Simulation summary

| formula | system | method | remark | result |
|---|---|---|---|---|
| corundum (aluminum oxide) | substitutional C impurity at the Al site, charge +2, spin 1/2, about C1 symmetry, nucleus: O with 3 Al at 1.77 to 1.86 Å, 2.73 Å from the atom with the most spin | PBEsol on HSE06 geometries | - | ¹⁷O A_iso -2.88 MHz; A_dip(¹⁷O) (A∥ = A_iso + 2A_dip) -7.15 MHz; oxygen-17 quadrupole coupling constant (QCC) 3.58 MHz; integrated spin magnetization in the atom's Voronoi volume 0.045 electrons |
| low-density non-crystalline InGaZnO4 (mass density 4.75 g/cm³) | O atom (neighbours Ga at 1.85 Å (which has 4 O), Ga at 1.89 Å (4 O), Zn at 1.91 Å (3 O)), pristine structure from quench run 2, 1 eV line broadening, absolute energy scale set by the measured peak of ZnO | r²SCAN with half a core hole | not checked against measurements; a learned potential made the glass | peak absorption cross section at the oxygen K edge (1st peak out of 2) 1.55 Mb; O K-edge XANES peak height (absolute cross section, 2nd of 2 peaks) 0.99 Mb |
| clean Rh(111) surface | O atom (bonded to Mo, and to Rh of the surface; one of 2 alike) of intact adsorbed MoO2Cl2, adsorbed at an areal density of 1.01/nm² | PBEsol ΔSCF on r²SCAN+rVV10 geometries | its lab check passed, but had no case like this; at best metastable, as a reacted form is lower | Fermi-referenced O 1s XPS binding energy calibrated to a single measured peak 530.12 eV |
| α-quartz SiO2(0001) surface with 9.7 F atoms/nm² | etch step (*O)SiF3 + HF(g) + HF(g) → *OH + HF(g) + SiF4(g) (HF breaking the last Si-O back bond, with a second HF as the proton's relay; once the site has reacted with 1 HF), 1.44 nm² surface cell | r²SCAN+rVV10 | - | product O-H bond length (new bond) 0.97 Å |